Calculations on WCl5 adsorbed on bare monoclinic ZrO2(-111) (coverage 0.75 per nm², intact) with r2SCAN+rVV10 (remark: at best metastable, as a reacted form is lower in r2SCAN+rVV10) yield a shortest bond from adsorbate Cl to surface Zr of 2.69 Å, a shortest bond from adsorbate W to surface O of 1.81 Å and a largest change in W-Cl bond length on adsorption of 0.249 Å.